Calculated properties

According to r²SCAN, Ba₂NiO₃ (space group Immm) (gap: HSE06, wavelength: 589, thickness: 500) has a computed Kane energy of the transition across the least direct gap of 0.00 eV. According to derived from perturbation theory for the dielectric response (r2SCAN), BrClLiO₂ (space group C2/m) has a birefringence within the layers of 0.376. According to anisotropic Eliashberg theory in r2SCAN, Al₂Cu₃La (space group Cmmm) has a superconducting temperature by anisotropic Eliashberg theory in r2SCAN of 0.0 K. At the r²SCAN level, Al₂Mg₃O₁₈Si₆ (space group Cccm) shows a formation energy of -3.08 eV/atom. According to isotropic Eliashberg theory in PBEsol, BaPdPtZn₂ (space group I4mm) has a superconducting temperature by isotropic Eliashberg theory of 0.0 K. At the r2SCAN+rVV10 level, As₂Ba₂Hg (space group Pmm2) shows a formation energy of -1.03 eV/atom. At the r2SCAN+rVV10 level, Tl4HfTe4 (space group R-3) shows a computed band gap of 0.58 eV. According to r²SCAN, Li₅O₅Pa (space group C2/m) has a density of 4.54 g/cm³, an energy above competing phases of 19 meV/atom and a cohesive energy of 5.22 eV/atom.